When InHgZrHf in I4/mmm (at 15 GPa) is calculated with SevenNet-0 (machine-learned potential) (remark: without LO-TO splitting), the maximum zone-center phonon frequency (no LO-TO splitting) is 193 cm^-1.

We ran HSE06 hybrid DFT on Ga3InAu4Hf4 in P-43m (at 3 GPa) (remark: without LO-TO splitting) and found that its maximum zone-center phonon frequency (no LO-TO splitting) is 201 cm^-1.